First-principles data

- VSe2 (Cmce), sheet, 2 layers: PBEsol+DMFT largest lasting moment of a d shell in the paramagnet 0.663 μB, largest instantaneous moment of a d shell 1.888 μB, mass enhancement of the quasiparticles 1.720
- Ga4BAs4Sb (R3m), (11-20) surface, 7.9 Å film: DFT-r2SCAN mean distance to the nearest neighbour 2.341 Å, distance between the film's outermost nuclei 7.338 Å, shortest distance between two atoms 2.029 Å